Simulation summary

r2SCAN predicts that the (211) Mg₄Cd₁₁SnTe₁₆ surface (space group I4̄2m) (remark: may be polar) has a γ_surf of 0.4 J m-2.
r2SCAN gives the (110) antiperovskite Ca₃SbN surface a γ_surf of 1.0 J m-2.
r²SCAN+rVV10 predicts that the (011) Ga₃SiCN₃ surface (space group Pm) (remark: may be polar) has a γ_surf of 2.3 J m-2.
r²SCAN+rVV10 gives the (111) Rb₂AgErCl₆ surface (space group Fm3̄m) a γ_surf of 0.3 J m-2.
r2SCAN predicts that the (110) MgAlCrS₄ surface (space group Imma) has a γ_surf of 0.7 J m-2.
r2SCAN gives the (103) CaAl₂Si₂ surface (space group I4/mmm) a γ_surf of 0.6 J m-2.
r2SCAN predicts that the (110) surface of Pb7In16SnO40 (space group Fmm2) has a γ_surf of 1.1 J m-2.
r²SCAN+rVV10 gives the (110) HgAlI₄ surface (space group P1̄) a γ_surf of 0.1 J m-2.